gaseous SbI⁺, doublet, cation of: antimony monoiodide
functional: ωB97X-D3(BJ)
Sb partial atomic charge (Hirshfeld): 0.73 e
I partial atomic charge (Hirshfeld): 0.27 e
spin population (Hirshfeld) of the antimony atom: 0.86
spin population (Hirshfeld) of the iodine atom: 0.14

gaseous SbH2(vinyl)⁺, doublet, rearranged, cation of: dihydrido(vinyl)antimony
functional: ωB97X-D3(BJ)
Sb partial atomic charge (Hirshfeld): 0.60 e
spin population (Hirshfeld) of the antimony atom: 0.78

gaseous SbBr2⁺, singlet, cation of: antimony dibromide
functional: ωB97X-D3(BJ)
Sb partial atomic charge (Hirshfeld): 0.79 e
Hirshfeld partial charge on each bromine atom: 0.10 e

gaseous SbH2(NCO)⁻, doublet, anion of: dihydrido(isocyanato)antimony
functional: ωB97X-D3(BJ)
Sb partial atomic charge (Hirshfeld): -0.08 e
Hirshfeld partial charge on each hydrogen atom: -0.08 e
Hirshfeld charge on the isocyanato ligand: -0.76 e
spin population (Hirshfeld) of the antimony atom: 0.80
per-atom H Hirshfeld spin population: 0.02
Hirshfeld spin population on the isocyanato ligand: 0.16